Computed values

crystal & symmetry & system & method & remark & energy of substitution [eV] \\
\hline
L12 SnPd$_{3}$ & Pm$\bar{3}$m, no. 221 & point defect Hf$_{\mathrm{Pd}}$, 1 of 24 replaced & PET-OMAD-S (machine-learned potential) & - & -0.58 \\
Al$_{7}$Rh$_{2}$Ru$_{5}$ & P2/m, no. 10 & point defect Sn$_{\mathrm{Al}}$ (site 3 of 4), 1 of 14 replaced & DFT (LDA) & doubtful: it includes the strain energy of another functional's geometry & 1.42 \\
β-Cr2N & P-31m & Al substituting for Cr, 1 in 18 & rev-vdW-DF2 & doubtful: it includes the strain energy of another functional's geometry & -0.01 \\
stannite HgCu$_{2}$SiTe$_{4}$ & I$\bar{4}$2m, no. 121 & point defect Pb$_{\mathrm{Cu}}$, 1 of 10 replaced & AM05 & doubtful: it includes the strain energy of another functional's geometry & 1.11 \\
ZrSrP$_{2}$O$_{8}$ & P$\bar{1}$, no. 2 & point defect Se$_{\mathrm{O}}$ (site 7 of 8), 1 of 32 replaced & DFT-r2SCAN & doubtful: the cell isn't fully relaxed & 4.58 \\
CdCu$_{2}$SiSe$_{4}$ & Pmn2$_{1}$, no. 31 & point defect B$_{\mathrm{Si}}$, 1 of 4 replaced & DFT-HSE06 & doubtful: it includes the strain energy of another functional's geometry & 1.84 \\
InSrB$_{2}$O$_{6}$ & R$\bar{3}$, no. 148 & point defect Sn$_{\mathrm{In}}$, 1 of 4 replaced & DFT-HSE06 & - & -2.75 \\
Ge6SSe3Te2 & P3m1 & Bi substituting for Te (site 2 of 2), 1 in 6 & DFT-HSE06 & doubtful: it includes the strain energy of another functional's geometry & 1.13 \\